compound, symmetry, system, theory, result, experiment
CO2, R-3c, at 1 GPa, HSE06+D3, lattice constant a 9.737 Å; lattice constant c 12.03 Å; density 1.776 g/cm³; mean distance to the nearest neighbour 1.162 Å; shortest distance from C to its first shell of neighbours 1.161 Å; longest distance from C to its first shell of neighbours 1.162 Å, "CO2 (dry ice, Pa-3) at ambient pressure: density = 1560 kg/m³"
BeAg₂GeTe₃S, P1, -, HSE06, theoretical band gap 1.42 eV, -
Ba₂CdIn₇, P-4m2, -, PET-OMat-S (machine-learned potential), volume 31.0 Å³ per atom, -
C₂H₅F₆N₂As, P2₁/c, -, r²SCAN+D3(BJ), volume 10.1 Å³ per atom, -